Computed values

Crystal & Space group & Functional & Result \\
\hline
Sr2AuN & R-3m & DFT (PBEsol) & elastic stiffness constant C$_{33}$ 90.09 GPa; elastic stiffness constant C$_{44}$ 29.09 GPa; Poisson's ratio (Voigt–Reuss–Hill average) 0.279; polycrystalline longitudinal sound velocity 3.459 km s⁻¹; transverse elastic wave velocity in the polycrystal 1.917 km s⁻¹; Θ$_{D}$ (elastic) 222.5 K \\
AgPd$_{3}$Zr$_{2}$ & P4mm & DFT (PBEsol) & elastic stiffness constant C$_{33}$ 270.2 GPa; elastic stiffness constant C$_{44}$ 62.51 GPa; polarization-averaged intraband plasma energy 4.014 eV; in-plane Drude plasma frequency 4.324 eV; unscreened plasma frequency along c 3.308 eV; ρ × λ (directional average) 18.24 10⁻¹⁶ Ω m² \\
Cs2Rb2OAt2 & I4/mmm & SG4 & elastic stiffness constant C$_{33}$ 14.51 GPa; elastic stiffness constant C$_{44}$ 1.35 GPa; Poisson's ratio (Voigt–Reuss–Hill average) 0.307 \\
AlAsGa$_{4}$N$_{4}$ & I-4m2 & hybrid DFT (HSE06) & elastic stiffness constant C$_{33}$ 196.5 GPa; elastic stiffness constant C$_{44}$ 104.0 GPa; Poisson's ratio (Voigt–Reuss–Hill average) 0.292; empirical Vickers hardness estimate 11.56 GPa; polycrystalline longitudinal sound velocity 6.836 km s⁻¹; transverse elastic wave velocity in the polycrystal 3.702 km s⁻¹ \\
NbS$_{3}$TaTe & P3m1 & rVV10 & elastic stiffness constant C$_{33}$ 58.36 GPa; elastic stiffness constant C$_{44}$ 3.39 GPa; Poisson's ratio (Voigt–Reuss–Hill average) 0.335 \\
NbPt$_{3}$ & P6$_{3}$/mmc & DFT (PBEsol) & elastic stiffness constant C$_{33}$ 449.3 GPa; elastic stiffness constant C$_{44}$ 75.34 GPa; Poisson's ratio (Voigt–Reuss–Hill average) 0.329; polycrystalline longitudinal sound velocity 4.833 km s⁻¹; transverse elastic wave velocity in the polycrystal 2.438 km s⁻¹; Θ$_{D}$ (elastic) 327.1 K \\
Hg$_{3}$MgO$_{4}$ & I4/mmm & DFT (PBEsol) & elastic stiffness constant C$_{33}$ 118.4 GPa; elastic stiffness constant C$_{44}$ 28.36 GPa; Poisson's ratio (Voigt–Reuss–Hill average) 0.394; polycrystalline longitudinal sound velocity 3.897 km s⁻¹; transverse elastic wave velocity in the polycrystal 1.633 km s⁻¹; Θ$_{D}$ (elastic) 231.3 K \\
Ti3NiRh2 & P4/mmm & DFT (PBEsol) & elastic stiffness constant C$_{33}$ 241.2 GPa; elastic stiffness constant C$_{44}$ 58.62 GPa; Poisson's ratio (Voigt–Reuss–Hill average) 0.389; polycrystalline longitudinal sound velocity 5.694 km s⁻¹; transverse elastic wave velocity in the polycrystal 2.428 km s⁻¹; Θ$_{D}$ (elastic) 339.1 K \\
SrIn2P2 & R-3m & DFT (PBEsol) & elastic stiffness constant C$_{33}$ 103.0 GPa; elastic stiffness constant C$_{44}$ 32.99 GPa; Poisson's ratio (Voigt–Reuss–Hill average) 0.240; polycrystalline longitudinal sound velocity 4.587 km s⁻¹; transverse elastic wave velocity in the polycrystal 2.682 km s⁻¹; Θ$_{D}$ (elastic) 299.9 K \\
GeNbP & P4/nmm & hybrid DFT (HSE06) & elastic stiffness constant C$_{33}$ 417.6 GPa; elastic stiffness constant C$_{44}$ 81.54 GPa; Poisson's ratio (Voigt–Reuss–Hill average) 0.234; polycrystalline longitudinal sound velocity 6.820 km s⁻¹; transverse elastic wave velocity in the polycrystal 4.020 km s⁻¹; Θ$_{D}$ (elastic) 529.1 K \\
BaGa$_{2}$MgZn & I-4m2 & DFT (PBEsol) & elastic stiffness constant C$_{33}$ 78.20 GPa; elastic stiffness constant C$_{44}$ 38.36 GPa; Poisson's ratio (Voigt–Reuss–Hill average) 0.219; polycrystalline longitudinal sound velocity 4.135 km s⁻¹; transverse elastic wave velocity in the polycrystal 2.480 km s⁻¹; Θ$_{D}$ (elastic) 287.2 K \\
CaGaZn & P6$_{3}$/mmc & HSEsol & elastic stiffness constant C$_{33}$ 46.71 GPa; elastic stiffness constant C$_{44}$ 38.96 GPa; Poisson's ratio (Voigt–Reuss–Hill average) 0.177; polycrystalline longitudinal sound velocity 4.700 km s⁻¹; transverse elastic wave velocity in the polycrystal 2.944 km s⁻¹; Θ$_{D}$ (elastic) 350.4 K \\
BiBr$_{6}$CsPb & P312 & DFT (PBEsol) & elastic stiffness constant C$_{33}$ 7.46 GPa; elastic stiffness constant C$_{44}$ 4.34 GPa; Poisson's ratio (Voigt–Reuss–Hill average) 0.365; polycrystalline longitudinal sound velocity 1.709 km s⁻¹; transverse elastic wave velocity in the polycrystal 0.787 km s⁻¹; Θ$_{D}$ (elastic) 75.14 K \\
Al$_{2}$As$_{5}$GaIn$_{2}$ & R3m & DFT (PBEsol) & elastic stiffness constant C$_{33}$ 125.5 GPa; elastic stiffness constant C$_{44}$ 29.69 GPa; Poisson's ratio (Voigt–Reuss–Hill average) 0.276; empirical Vickers hardness estimate 5.085 GPa; polycrystalline longitudinal sound velocity 4.728 km s⁻¹; transverse elastic wave velocity in the polycrystal 2.632 km s⁻¹ \\
AlCTaZr & P6$_{3}$mc & DFT (PBEsol) & elastic stiffness constant C$_{33}$ 275.1 GPa; elastic stiffness constant C$_{44}$ 128.4 GPa; Poisson's ratio (Voigt–Reuss–Hill average) 0.220; polycrystalline longitudinal sound velocity 6.191 km s⁻¹; transverse elastic wave velocity in the polycrystal 3.710 km s⁻¹; Θ$_{D}$ (elastic) 491.5 K \\
Ca$_{3}$P$_{2}$Sr & R-3m & HSE06+D3(BJ) & elastic stiffness constant C$_{33}$ 28.79 GPa; elastic stiffness constant C$_{44}$ 6.29 GPa; highest zone-center phonon frequency of the computed cell 298.8 cm-1; ΔH$_{mix}$ relative to Sr$_{2}$P (R-3m) and Ca$_{2}$P (R-3m) 1.276 meV per atom; Poisson's ratio (Voigt–Reuss–Hill average) 0.268; polycrystalline longitudinal sound velocity 4.237 km s⁻¹ \\
Al$_{2}$In$_{3}$Zr$_{3}$ & P-62m & DFT (PBEsol) & elastic stiffness constant C$_{33}$ 141.5 GPa; elastic stiffness constant C$_{44}$ 92.75 GPa; Poisson's ratio (Voigt–Reuss–Hill average) 0.262; polycrystalline longitudinal sound velocity 5.020 km s⁻¹; transverse elastic wave velocity in the polycrystal 2.852 km s⁻¹; Θ$_{D}$ (elastic) 345.1 K \\
Ag$_{3}$Ni$_{2}$Ti$_{3}$ & P-62m & DFT (PBEsol) & elastic stiffness constant C$_{33}$ 166.1 GPa; elastic stiffness constant C$_{44}$ 48.70 GPa; Poisson's ratio (Voigt–Reuss–Hill average) 0.348; polycrystalline longitudinal sound velocity 5.072 km s⁻¹; transverse elastic wave velocity in the polycrystal 2.447 km s⁻¹; Θ$_{D}$ (elastic) 332.9 K \\
Ir$_{3}$LaPt$_{2}$ & P6/mmm & DFT (PBEsol) & elastic stiffness constant C$_{33}$ 459.4 GPa; elastic stiffness constant C$_{44}$ 111.0 GPa; polarization-averaged intraband plasma energy 4.904 eV; in-plane Drude plasma frequency 4.900 eV; unscreened plasma frequency along c 4.911 eV; ρ × λ (directional average) 9.887 10⁻¹⁶ Ω m² \\
S$_{3}$SeTeZn$_{5}$ & R3m & DFT (PBEsol) & elastic stiffness constant C$_{33}$ 128.9 GPa; elastic stiffness constant C$_{44}$ 24.90 GPa; Poisson's ratio (Voigt–Reuss–Hill average) 0.306; polycrystalline longitudinal sound velocity 4.702 km s⁻¹; transverse elastic wave velocity in the polycrystal 2.488 km s⁻¹; Θ$_{D}$ (elastic) 297.9 K \\
CoGeNiSi$_{3}$ & R3m & hybrid DFT (HSE06) & elastic stiffness constant C$_{33}$ 282.4 GPa; elastic stiffness constant C$_{44}$ 57.33 GPa; Poisson's ratio (Voigt–Reuss–Hill average) 0.324; polycrystalline longitudinal sound velocity 6.734 km s⁻¹; transverse elastic wave velocity in the polycrystal 3.439 km s⁻¹; Θ$_{D}$ (elastic) 487.3 K \\
Mg$_{5}$S$_{2}$Te$_{3}$ & I-4m2 & DFT (PBEsol) & elastic stiffness constant C$_{33}$ 41.39 GPa; elastic stiffness constant C$_{44}$ 17.84 GPa; Poisson's ratio (Voigt–Reuss–Hill average) 0.366; polycrystalline longitudinal sound velocity 4.203 km s⁻¹; transverse elastic wave velocity in the polycrystal 1.929 km s⁻¹; Θ$_{D}$ (elastic) 212.1 K \\
Ge$_{5}$Pb$_{2}$Si$_{3}$ & R3m & DFT (PBEsol) & elastic stiffness constant C$_{33}$ 109.4 GPa; elastic stiffness constant C$_{44}$ 26.69 GPa; Poisson's ratio (Voigt–Reuss–Hill average) 0.283; polycrystalline longitudinal sound velocity 4.110 km s⁻¹; transverse elastic wave velocity in the polycrystal 2.260 km s⁻¹; Θ$_{D}$ (elastic) 256.4 K \\
AlIn$_{3}$N$_{3}$Sb & P3m1 & DFT (PBEsol) & elastic stiffness constant C$_{33}$ 156.0 GPa; elastic stiffness constant C$_{44}$ 25.87 GPa; Poisson's ratio (Voigt–Reuss–Hill average) 0.350; polycrystalline longitudinal sound velocity 4.760 km s⁻¹; transverse elastic wave velocity in the polycrystal 2.285 km s⁻¹; Θ$_{D}$ (elastic) 291.4 K \\